{"formula": "RbMgSb", "sg": "P4/nmm", "case": "(100) surface, 7.3 Å film", "xc": "DFT-PBEsol", "γ_surf [J/m²]": 0.47}
{"formula": "YWN3", "sg": "No. 40", "case": "(1 0 0) face, film thickness 5.6 Å", "xc": "DFT (LDA)", "remark": "doubtful: it includes the strain energy of another functional's geometry", "γ_surf [J/m²]": 1.79}
{"formula": "Ba2Sn3O8", "sg": "No. 12", "case": "(1 1 0) face, film thickness 17.1 Å", "xc": "HSE12", "remark": "doubtful: it includes the strain energy of another functional's geometry", "γ_surf [J/m²]": 0.83}
{"formula": "Ti4CoCu3", "sg": "I4mm", "case": "(100) surface, 4.3 Å film", "xc": "r²SCAN+rVV10", "γ_surf [J/m²]": 2.07}
{"formula": "TiW6", "sg": "R-3", "case": "(11-20) surface, 5.9 Å film", "xc": "DFT-PBEsol", "γ_surf [J/m²]": 3.88}
{"formula": "MnP-type NiSi", "case": "(0 0 1) face, film thickness 11.0 Å", "xc": "vdW-DF2", "γ_surf [J/m²]": 1.36}
{"formula": "Ba2Pt6GaAs", "sg": "R-3m", "case": "(11-20) surface, 6.7 Å film", "xc": "BEEF-vdW", "remark": "doubtful: it includes the strain energy of another functional's geometry", "γ_surf [J/m²]": 0.84}
{"formula": "MgYNi2Ga2", "sg": "No. 164", "case": "(10-10) face, film thickness 7.2 Å", "xc": "DFT (r2SCAN)", "γ_surf [J/m²]": 1.58}
{"formula": "beta-BaZrF6", "case": "(1 1 0) face, film thickness 6.3 Å", "xc": "hybrid DFT (HSE06)", "γ_surf [J/m²]": 0.25}
{"formula": "Na2TlAs", "sg": "P21/m", "case": "(010) surface, 9.1 Å film", "xc": "DFT (r2SCAN)", "γ_surf [J/m²]": 0.42}
{"formula": "Gd2ZrO5", "sg": "No. 63", "case": "(0 0 1) face, film thickness 10.9 Å", "xc": "SevenNet-l3i5 (machine-learned potential)", "γ_surf [J/m²]": 1.07}
{"formula": "RbKNaSb", "sg": "No. 164", "case": "(10-10) face, film thickness 14.6 Å", "xc": "r²SCAN+SOC", "remark": "doubtful: it includes the strain energy of another functional's geometry", "γ_surf [J/m²]": 0.50}
{"formula": "Y2Sb", "sg": "Pnma", "case": "(001) surface, 14.4 Å film", "xc": "DFT (r2SCAN)", "γ_surf [J/m²]": 0.97}
{"formula": "Ni3Ge4", "sg": "No. 12", "case": "(0 0 1) face, film thickness 14.0 Å", "xc": "DFT-PBEsol", "γ_surf [J/m²]": 1.38}
{"formula": "TiCoNiZn", "sg": "F-43m", "case": "(110) surface, 4.1 Å film", "xc": "r²SCAN+rVV10", "γ_surf [J/m²]": 2.29}
{"formula": "PtGeS", "sg": "No. 29", "case": "(1 0 0) face, film thickness 8.8 Å", "xc": "DFT-PBEsol", "γ_surf [J/m²]": 1.26}